| Formula | Space group | Method | E_form [eV/atom] |
|---|---|---|---|
| tetragonal Mg₂P₄PbSi | I4̄ | DFT (r2SCAN) | -0.37 |
| orthorhombic AsO₂Tl | Pbcm | r2SCAN+rVV10 | -1.15 |
| tetragonal AlCuFe | P4/nmm | DFT (r2SCAN) | -0.20 |
| orthorhombic AuPb₂Rb | Cmcm | DFT (r2SCAN) | -0.30 |
| monoclinic Br₂O₅Sb₄ | P2₁/c | rev-vdW-DF2 | -1.24 |
| spinel magnesium scandium selenide | Fd3̄m | DFT (r2SCAN) | -1.83 |
| orthorhombic AsCuGeS | Pmn2₁ | hybrid DFT (HSE06) | -0.28 |
| AsN9 | P21/c | hybrid DFT (HSE06) | 0.76 |
| tetragonal H₄NdZr | I4₁/amd | DFT (r2SCAN) | -0.64 |
| orthorhombic BiInO₄ | Cmmm | r2SCAN+rVV10 | -1.37 |
| orthorhombic CdGeSr | Pnma | DFT (r2SCAN) | -0.56 |
| trigonal N₃ScY₂ | P3̄m1 | DFT (r2SCAN) | -1.98 |